Simulation summary

[r2SCAN + spin-orbit coupling] RbScS2 (R-3m), electrons: Seebeck coefficient S at T = 300 K and doping concentration 1e+18 cm⁻³ = -569 μV/K, Seebeck coefficient S at T = 300 K and doping concentration 1e+19 cm⁻³ = -372 μV/K, Seebeck coefficient S at T = 300 K and doping concentration 1e+20 cm⁻³ = -185 μV/K, Seebeck coefficient S at T = 300 K and doping concentration 1e+21 cm⁻³ = -57 μV/K